Calculated properties

formula  space group  system  theory  remark  energy of substitution [eV]
Zn4Zr3Se  I4/mcm, No. 140  Fe dopant on a Zn site, 1 out of 16  HSE06  doubtful  0.58